Task: estimate the GGA-PBEsol result for CoFeMn (I4mm) (-3% strain along [110], no Poisson relaxation) (remark: doubtful).
Answer: mean nearest-neighbor separation 2.388 Å, shortest Co–neighbor distance in the first coordination shell 2.388 Å and longest center-to-vertex distance in the Co coordination polyhedron 2.453 Å

Q: What does GGA-PBEsol give for InSe (indium monoselenide) (I4/mcm) (in the InTe lattice)?
A: The mean nearest-neighbor separation is 2.864 Å and the mean distance between the selenium site and the 2 closest atoms is 2.645 Å.

Task: estimate the PBE+D3(BJ) result for As₈Te₉ (R3̄m) (biaxially strained by -1.5% in the (0001) plane, cell otherwise fixed).
Answer: mean nearest-neighbor separation 2.808 Å, shortest As–neighbor distance in the first coordination shell 2.609 Å and longest center-to-vertex distance in the As coordination polyhedron 2.941 Å

Q: What does r²SCAN give for PdCoSbAs (Pmm2) (biaxially strained by +2.4% in the (001) plane, cell otherwise fixed)?
A: The mean nearest-neighbor separation is 2.530 Å, the shortest Pd–neighbor distance in the first coordination shell is 2.673 Å and the longest center-to-vertex distance in the Pd coordination polyhedron is 2.806 Å.

Task: estimate the rVV10 result for GaB2N2Sb (Cm) (on the lattice of AlB2N2Sb).
Answer: mean nearest-neighbor separation 1.653 Å and mean distance between the gallium site and the 2 closest atoms 2.023 Å

Q: What does GGA-PBEsol give for NbAlPb₂O₆ (P4/mmm) (biaxially strained by +3.6% in the (110) plane, cell otherwise fixed)?
A: The mean nearest-neighbor separation is 2.139 Å, the shortest Al–neighbor distance in the first coordination shell is 2.007 Å and the longest center-to-vertex distance in the Al coordination polyhedron is 2.018 Å.

Q: What does GGA-PBEsol give for GaAl3P4 (Cm) (on the lattice of GaAl3As4)?
A: The mean nearest-neighbor separation is 2.457 Å and the mean distance between the phosphorus site and the 4 closest atoms is 2.458 Å.

Task: estimate the GGA-PBE result for a 2D form of MoSe₂ (molybdenum diselenide) (uniaxial strain εxx = +1%, x ∥ shortest lattice vector).
Answer: mean nearest-neighbor separation 2.538 Å, thickness between the outermost atoms 3.330 Å, shortest Se–neighbor distance in the first coordination shell 2.538 Å, longest center-to-vertex distance in the Se coordination polyhedron 2.546 Å and in-plane lateral strain -0.232 %

Q: What does GGA-PBE give for AlLa₃O₆ (R3̄) (in the La₃ScO₆ lattice)?
A: The mean nearest-neighbor separation is 2.178 Å and the mean distance between the aluminum site and the 6 closest atoms is 2.067 Å.

Task: estimate the GGA-PBEsol result for Hf₂PbBaO₆ (Pmm2) (remark: doubtful).
Answer: mean nearest-neighbor separation 2.180 Å, cell parameter along the b axis 8.266 Å and mean distance between the hafnium site and the 6 closest atoms 2.074 Å

Task: estimate the DFT-LDA result for anatase titanium dioxide (I4₁/amd) (+2% strain along [001], no Poisson relaxation).
Answer: mean nearest-neighbor separation 1.922 Å, shortest Ti–neighbor distance in the first coordination shell 1.922 Å and longest center-to-vertex distance in the Ti coordination polyhedron 1.986 Å

Q: What does GGA-PBE give for Ga₆AlScO₁₂ (P1) (biaxially strained by +1.5% in the (001) plane, cell otherwise fixed)?
A: The mean nearest-neighbor separation is 1.894 Å, the shortest Ga–neighbor distance in the first coordination shell is 1.868 Å and the longest center-to-vertex distance in the Ga coordination polyhedron is 2.339 Å.

Task: estimate the GGA-PBE result for SnCd₂SiN₄ (Pc) (in the Zn₂SnSiN₄ lattice).
Answer: mean nearest-neighbor separation 1.883 Å and mean distance between the cadmium site and the 4 closest atoms 2.178 Å

Task: estimate the GGA-PBEsol result for VW₄N₅ (I4/m) (in the Nb₄VN₅ lattice).
Answer: mean nearest-neighbor separation 2.110 Å and mean distance between the tungsten site and the 6 closest atoms 2.201 Å

Task: estimate the GGA-PBEsol result for MoW2NbC4 (Pmm2) (on the lattice of CrW2NbC4).
Answer: mean nearest-neighbor separation 2.149 Å and mean distance between the molybdenum site and the 6 closest atoms 2.162 Å

Task: estimate the GGA-PBEsol result for SnSiGe2 (I-42d) (-3% biaxial strain in the (001) plane, other dimensions held).
Answer: mean nearest-neighbor separation 2.419 Å, shortest Si–neighbor distance in the first coordination shell 2.365 Å and longest center-to-vertex distance in the Si coordination polyhedron 2.365 Å

Task: estimate the GGA-PBEsol result for PbSbS₂Br (C2/m) (+2% strain along [100], no Poisson relaxation).
Answer: mean nearest-neighbor separation 2.720 Å, shortest Pb–neighbor distance in the first coordination shell 2.917 Å and longest center-to-vertex distance in the Pb coordination polyhedron 2.980 Å

Task: estimate the GGA-PBEsol result for a 2D form of WTe₂ (tungsten ditelluride) (biaxially strained in plane by +3%).
Answer: mean nearest-neighbor separation 2.731 Å, thickness between the outermost atoms 3.544 Å, shortest Te–neighbor distance in the first coordination shell 2.731 Å and longest center-to-vertex distance in the Te coordination polyhedron 2.731 Å

Task: estimate the GGA-PBE result for KCrS₂ (potassium chromium disulfide) (R3̄m) (in the KTiS₂ lattice).
Answer: mean nearest-neighbor separation 2.643 Å and mean distance between the chromium site and the 6 closest atoms 2.463 Å

Task: estimate the PBE+D3(BJ) result for ordered W₀.₂₅Mo₀.₇₅S₂ (P6̄m2) (biaxially strained by +2% in the (0001) plane, cell otherwise fixed).
Answer: mean nearest-neighbor separation 2.416 Å, shortest Mo–neighbor distance in the first coordination shell 2.415 Å and longest center-to-vertex distance in the Mo coordination polyhedron 2.415 Å

Q: What does r²SCAN give for MoWNbSi₆ (Fmm2) (biaxially strained by +2.4% in the (001) plane, cell otherwise fixed)?
A: The mean nearest-neighbor separation is 2.633 Å, the shortest Nb–neighbor distance in the first coordination shell is 2.658 Å and the longest center-to-vertex distance in the Nb coordination polyhedron is 2.720 Å.

Task: estimate the GGA-PBE result for RhAl (rhodium aluminide) (Pm3̄m) (in the RhIn lattice).
Answer: mean nearest-neighbor separation 2.804 Å and mean distance between the aluminum site and the 8 closest atoms 2.804 Å

Task: estimate the GGA-PBEsol result for ordered Hg₀.₂₅Zn₀.₇₅Te (Amm2) (-3% strain along [010], no Poisson relaxation).
Answer: mean nearest-neighbor separation 2.623 Å, shortest Hg–neighbor distance in the first coordination shell 2.749 Å and longest center-to-vertex distance in the Hg coordination polyhedron 2.751 Å

Q: What does GGA-PBEsol give for ordered Si₃.₅Ge₁.₅C₂ (Imm2) (biaxially strained by +3% in the (001) plane, cell otherwise fixed)?
A: The mean nearest-neighbor separation is 2.057 Å, the shortest Ge–neighbor distance in the first coordination shell is 2.324 Å and the longest center-to-vertex distance in the Ge coordination polyhedron is 2.378 Å.